An O atom (bonded to 3 Ga; 3.00 Å from the defect) at interstitial H (charge -1; as H on metal; nearest metals Ga at 1.7 Å, Ga at 1.9 Å, Ga at 2.8 Å, Ga at 3.2 Å and Ga at 3.3 Å) in amorphous-phase Ga₂O₃ was studied in r2SCAN meta-GGA (remark: such values missed their lab check; a learned potential made the glass; usually not the lowest form at this charge), where its ¹⁷O quadrupolar coupling constant C_Q equals 5.84 MHz and its quadrupolar asymmetry parameter ηQ equals 0.14.
Within r2SCAN meta-GGA, a defect pair of Ge substituting for La and Ge substituting for La in A-La₂O₃ (charge-state-specific ground-state geometry) (remark: the pair may not be bound; not checked against measurements) is found to have a relaxation volume for q = +2, EF at the VBM of -2.6 Å³, a V_rel (q = +2, EF = CBM) of -2.0 Å³, a strain derivative of the defect formation energy, dE_f/dε, for biaxial tension in the (001) plane, q = +2, EF at the VBM of 411 meV/%, a rate of change of the formation energy with uniaxial-stress tensile strain along [100], q = +2, Fermi energy at the valence band edge, lowest value over orientations of -97 meV/% and a formation energy change per unit tensile strain under [100] uniaxial stress, highest value over orientations, q = +2, EF at the valence band maximum of 173 meV/%.